Ti3V3Au2 (Pmm2, no. 25) was studied in r²SCAN, where its average volume per atom equals 15.5 A^3/atom.

Nb4InC3 (P6_3/mmc, no. 194) was studied in r²SCAN, where its shear modulus equals 142 GPa, its tensile modulus equals 349 GPa, its ν equals 0.23, its mass density equals 8.02 g/cm^3, its bulk modulus (K) equals 218 GPa and its universal anisotropy equals 0.03.